Computed values

r2SCAN predicts that ZrTiIr6 (space group Fm-3m) (1 + 1 superlattice) has a density ρ of 17.94 g/cm^3, a mean NN distance of 2.765 Å, an a-axis length of 7.821 Å, an average distance between Ti and its 12 nearest neighbours of 2.765 Å and an average distance between Zr and its 12 nearest neighbours of 2.765 Å.